Calculated properties

the aqueous cleavage of the Si-N bond of Si(SiH3)3-NHSiH3 (a cluster model of silicon-rich nitride) by water (helped by H3PO4) (3 further explicit waters, etchant at 1 mol/L, direct path with no adduct) was studied in LC-ωPBE-D3(BJ)/SMD//B3LYP-D4 (remark: this method missed its lab check), where its ΔGRC relative to isolated reactants (T = 25 °C) equals 28.1 kJ mol⁻¹, its transition-state free energy relative to infinitely separated reactants at 25 °C (Si–O bond forms as Si–N bond breaks, with H transfer) equals 36.5 kJ mol⁻¹ and its ΔG(separated reactants → product complex) at 25 °C equals -14.7 kJ mol⁻¹. Within LC-ωPBE-D3(BJ)/SMD//B3LYP-D4, the attack of HF in water that breaks the Si-Si bond of Si(OH)3-Si(GeH3)3 (a model cluster for SiGe) (3 additional explicit water molecules, 1 M etchant, associative mechanism) (remark: this method missed its lab check) is found to have a ΔGRC relative to isolated reactants (T = 25 °C) of 15.6 kJ mol⁻¹, a G(TS1) − G(separated reactants) for Si–F bond formation with H transfer at 25 °C of 55.2 kJ mol⁻¹, a ΔG of the first intermediate (adduct) vs. separated reactants at 25 °C of 35.9 kJ mol⁻¹, a relative Gibbs energy of TS2 (Si-Si cleavage, 25 °C, separated reactants = 0) of 80.2 kJ mol⁻¹, a ΔG of the second intermediate vs. separated reactants (bond broken, new group bound to the center, 25 °C) of 59.1 kJ mol⁻¹ and a relative free energy of TS3 (3 H transfers, 25 °C, isolated reactants = 0) of 65.3 kJ mol⁻¹. the H2F3⁻-induced splitting of the Si–N bond of the water-solvated silicon nitride cluster Si(NHSiH3)(NH2)2-NHSiH3 (3 additional explicit water molecules, 1 M etchant, associative mechanism) was studied in PBE0-D3(BJ)/SMD//B3LYP-D4 (remark: this method missed its lab check), where its ΔGRC relative to isolated reactants (T = 25 °C) equals -1.2 kJ mol⁻¹, its relative Gibbs energy of TS1 (Si-F formation, 25 °C, separated reactants taken as zero) equals 29.5 kJ mol⁻¹, its ΔG of the first intermediate (adduct) vs. separated reactants at 25 °C equals -33.9 kJ mol⁻¹, its free energy at 25 °C of the second activated complex (2 hydrogen transfers) relative to the sum of the individual reactant free energies equals -23.0 kJ mol⁻¹, its G_rel of intermediate 2 (adduct, 25 °C, reference: reactants at infinite separation) equals -48.8 kJ mol⁻¹ and its TS3 free energy referenced to the free reactants (Si-F bond making, 25 °C) equals -2.3 kJ mol⁻¹. the cleavage of the Si(OH)2-Si backbond by NH2O⁻ in water on an edge of the H-capped Si10 cage model of Si(100) (3 additional explicit water molecules, 1 M etchant, associative mechanism) was studied in PBE0-D3(BJ)/SMD//B3LYP-D4 (remark: this method missed its lab check), where its ΔGRC relative to isolated reactants (T = 25 °C) equals -35.5 kJ mol⁻¹, its relative Gibbs energy of TS1 (Si-O formation, 25 °C, separated reactants taken as zero) equals 15.5 kJ mol⁻¹, its ΔG of the first intermediate (adduct) vs. separated reactants at 25 °C equals -3.4 kJ mol⁻¹, its ΔG of the second intermediate vs. separated reactants (bond broken, new group bound to the center, 25 °C) equals -32.4 kJ mol⁻¹, its Gibbs free energy change at 25 °C from the isolated reactants to the third transition state (transfer of hydrogen) equals -9.1 kJ mol⁻¹ and its ΔG(separated reactants → product complex) at 25 °C equals -76.7 kJ mol⁻¹. the breaking of the Si-N bond in a cluster model of SiCN, SiF3-N(CH3)2, on reaction with F⁻ in the aqueous phase (3 additional explicit water molecules, 1 M etchant, associative mechanism) was studied in LC-ωPBE-D3(BJ)/SMD//B3LYP-D4 (remark: this method missed its lab check), where its ΔGRC relative to isolated reactants (T = 25 °C) equals 42.6 kJ mol⁻¹, its ΔG of the first intermediate (adduct) vs. separated reactants at 25 °C equals -4.5 kJ mol⁻¹, its G_rel of intermediate 2 (adduct, 25 °C, reference: reactants at infinite separation) equals 21.1 kJ mol⁻¹, its Gibbs energy ΔG at 25 °C of the third intermediate (an adduct) referenced to infinitely separated reactants equals -71.6 kJ mol⁻¹, its free energy of the Si–N bond-breaking transition state TS4 relative to the isolated reactants at 25 °C equals -31.2 kJ mol⁻¹ and its ΔG(separated reactants → product complex) at 25 °C equals -76.7 kJ mol⁻¹. the oxidation of the SiGe model compound Ge(SiH3)2(OH)–H at the Ge–H bond with HO2⁻ in aqueous solution (3 additional explicit water molecules, 1 M etchant, single-step oxidation) was studied in LC-ωPBE-D3(BJ)/SMD//B3LYP-D4 (remark: this method missed its lab check), where its ΔGRC relative to isolated reactants (T = 25 °C) equals 22.4 kJ mol⁻¹, its free-energy barrier relative to infinitely separated reactants, Ge-O forms, H-O forms, Ge-H breaks, O-O breaks, H transfer, 25 °C equals 138.7 kJ mol⁻¹ and its ΔG(separated reactants → product complex) at 25 °C equals -357.1 kJ mol⁻¹. the reaction of the F⁻ ion with SiH(SiH3)(OH)-H (a cluster model of Si) in water that breaks the Si-H bond (3 additional explicit water molecules, 1 M etchant, associative mechanism) was studied in ωB97M-V/SMD//B3LYP-D4 (remark: this method missed its lab check), where its ΔGRC relative to isolated reactants (T = 25 °C) equals 21.9 kJ mol⁻¹, its ΔG(INT) vs. separated reactants (adduct, 25 °C) equals 30.4 kJ mol⁻¹, its relative Gibbs free energy of transition state 2 at 25 °C (Si–H bond cleavage plus 2 H transfers, separated reactants = 0) equals 84.9 kJ mol⁻¹ and its ΔG(separated reactants → product complex) at 25 °C equals -43.6 kJ mol⁻¹. the acid hydrolysis of the Si-H bond of Si(GeH3)3-H (a cluster model of SiGe) with H3O⁺ in aqueous solution (direct mechanism with no adduct intermediate, 3 additional explicit waters, etchant concentration 1 mol/L) was studied in LC-ωPBE-D3(BJ)/SMD//B3LYP-D4 (remark: this method missed its lab check; probably too high, as the hydronium must stay beside the bond), where its ΔGRC relative to isolated reactants (T = 25 °C) equals 34.1 kJ mol⁻¹, its Gibbs free energy of activation for Si–O bond formation, Si–H bond cleavage and 3 H transfers at 25 °C relative to the separated reactants equals 140.1 kJ mol⁻¹ and its ΔG(separated reactants → product complex) at 25 °C equals 3.7 kJ mol⁻¹. Within r2SCAN-D4/SMD//B3LYP-D4, rupture of the Si–O bond of SiF3-OSi(OH)3 (a molecular model of SiO2) on attack by acetic acid in water (3 additional explicit water molecules, 1 M etchant, associative mechanism) (remark: this method missed its lab check) is found to have a ΔGRC relative to isolated reactants (T = 25 °C) of 7.6 kJ mol⁻¹, a relative Gibbs energy of TS1 (Si-O formation, 25 °C, separated reactants taken as zero) of 13.6 kJ mol⁻¹, a ΔG of the first intermediate (adduct) vs. separated reactants at 25 °C of 10.3 kJ mol⁻¹, a ΔG‡(TS2) with respect to the separated reactants for Si–O bond formation at 25 °C of 38.7 kJ mol⁻¹, a G_rel of intermediate 2 (adduct, 25 °C, reference: reactants at infinite separation) of 15.5 kJ mol⁻¹ and a free energy of the third transition state (Si-O bond breaking with hydrogen transfer) with respect to the isolated reactants at 25 °C of 41.7 kJ mol⁻¹. Within DLPNO-CCSD(T)/CBS//B3LYP-D4 plus ωB97M-V/SMD solvation, the breaking of the Si-O bond in a cluster model of SiO2, Si(OSiH3)(OH)2-OSiH3, on reaction with F⁻ in the aqueous phase (no additional explicit waters, 1 M etchant, associative pathway) (remark: this method missed its lab check; with so few waters the separated reactants lie too high, so the etchant seems too reactive) is found to have a ΔGRC relative to isolated reactants (T = 25 °C) of -39.2 kJ mol⁻¹, a relative Gibbs energy of TS1 (Si-F formation, 25 °C, separated reactants taken as zero) of -23.1 kJ mol⁻¹, a ΔG(INT) vs. separated reactants (adduct, 25 °C) of -55.5 kJ mol⁻¹, a G_rel(TS2) at 25 °C (Si–O bond rupture, isolated reactants = 0) of -11.8 kJ mol⁻¹ and a ΔG(separated reactants → product complex) at 25 °C of -37.1 kJ mol⁻¹. Within ωB97M-V/C-PCM//B3LYP-D4, Ge–Si bond cleavage in GeH2(SiH3)-SiH3 (a cluster model of SiGe) by OH⁻ in aqueous solution (1 extra explicit H2O, 1 M etchant, direct path, no adduct) (remark: this method missed its lab check; with so few waters the separated reactants lie too high, so the etchant seems too reactive) is found to have a ΔGRC relative to isolated reactants (T = 25 °C) of 32.0 kJ mol⁻¹, a free energy of TS1 (forming Ge-O, breaking Ge-Si) relative to isolated reactants at 25 °C of 71.3 kJ mol⁻¹, a Gibbs free energy change from the separated reactants to the bond-cleaved intermediate bearing a new group on the central atom at 25 °C of 58.1 kJ mol⁻¹, a G(TS2) − G(separated reactants) for H transfer at 25 °C of 80.3 kJ mol⁻¹ and a ΔG(separated reactants → product complex) at 25 °C of 21.0 kJ mol⁻¹. Within PBE0-D3(BJ)/SMD//B3LYP-D4, the HF2⁻-induced splitting of the Si–N bond of the water-solvated silicon nitride cluster SiF3-N(SiH3)2 (2 additional explicit water molecules, 1 M etchant, associative mechanism) (remark: this method missed its lab check) is found to have a ΔGRC relative to isolated reactants (T = 25 °C) of 27.0 kJ mol⁻¹, a G(TS1) − G(separated reactants) for Si–F bond formation with H transfer at 25 °C of 30.3 kJ mol⁻¹, a ΔG of the first intermediate (adduct) vs. separated reactants at 25 °C of -16.1 kJ mol⁻¹, a ΔG‡ of TS2 (Si–F bond making with H transfer, 25 °C) measured from the separated reactants of 15.1 kJ mol⁻¹, a G_rel of intermediate 2 (adduct, 25 °C, reference: reactants at infinite separation) of 11.8 kJ mol⁻¹ and a relative free energy of TS3 (2 H transfers, 25 °C, isolated reactants = 0) of 28.4 kJ mol⁻¹. Al–O bond cleavage in Al(OH)F(H2O)-OAl(OH)2(H2O) (a cluster model of Al2O3) by H2O2 in aqueous solution with the reagent's O–O bond left intact (with 3 extra explicit water molecules and 1 M etchant, route where the new group first attaches to the metal) was studied in ωB97M-V/C-PCM//B3LYP-D4 (remark: this method missed its lab check; includes the metal's uptake of water; the metal may hold too few waters; forms with a further bridge, which can be much lower, were left out), where its ΔGRC relative to isolated reactants (T = 25 °C) equals -36.4 kJ mol⁻¹. the oxidation of the Si-Si bond in the SiF3-Si(GeH3)3 cluster (a model for SiGe) by CH3C(O)OOH in aqueous medium (microsolvated by 3 additional H2O, c(etchant) = 1 mol/L, oxidation in multiple steps) was studied in LC-ωPBE-D3(BJ)/SMD//B3LYP-D4 (remark: this method missed its lab check), where its ΔGRC relative to isolated reactants (T = 25 °C) equals 29.9 kJ mol⁻¹, its G(TS1) − G(separated reactants) for Si–O bond formation with H transfer at 25 °C equals 37.6 kJ mol⁻¹, its ΔG(INT) vs. separated reactants (adduct, 25 °C) equals 31.5 kJ mol⁻¹, its G(TS2) − G(separated reactants) for Si–O bond making, Si–Si and O–O bond breaking and H transfer at 25 °C equals 63.8 kJ mol⁻¹ and its ΔG(separated reactants → product complex) at 25 °C equals -485.9 kJ mol⁻¹. the H3PO4-assisted Si-O hydrolysis step in aqueous etching of SiO2 (modeled by the Si(OH)3-OSi(OH)2F cluster) (3 additional explicit water molecules, 1 M etchant, associative mechanism) was studied in LC-ωPBE-D3(BJ)/SMD//B3LYP-D4 (remark: this method missed its lab check), where its ΔGRC relative to isolated reactants (T = 25 °C) equals 4.0 kJ mol⁻¹, its relative Gibbs energy of TS1 (Si-O formation, 25 °C, separated reactants taken as zero) equals 60.3 kJ mol⁻¹, its ΔG(INT) vs. separated reactants (adduct, 25 °C) equals 55.5 kJ mol⁻¹, its ΔG(TS2, Si–O cleavage + 2 H transfers) vs. separated reactants at 25 °C equals 64.9 kJ mol⁻¹ and its ΔG(separated reactants → product complex) at 25 °C equals 25.4 kJ mol⁻¹. aqueous-phase scission of the zinc–sulfur bond in Zn(OH)(H2O)2-SH (a molecular model for ZnS) by H3PO4 (with 3 extra explicit water molecules and 1 M etchant, route where the new group first attaches to the metal) was studied in ωB97M-V/C-PCM//B3LYP-D4 (remark: this method missed its lab check; includes the metal's uptake of water; the metal may hold too few waters), where its ΔGRC relative to isolated reactants (T = 25 °C) equals -47.6 kJ mol⁻¹, its relative Gibbs energy of TS1 (Zn-O formation, 25 °C, separated reactants taken as zero) equals -34.8 kJ mol⁻¹, its intermediate free energy referenced to the free reactants (bond not yet broken, entering group other than water bonded to the metal, 25 °C) equals -66.7 kJ mol⁻¹, its G_rel(TS2) at 25 °C (Zn–S bond rupture, isolated reactants = 0) equals -13.8 kJ mol⁻¹ and its ΔG(separated reactants → product complex) at 25 °C equals -17.5 kJ mol⁻¹.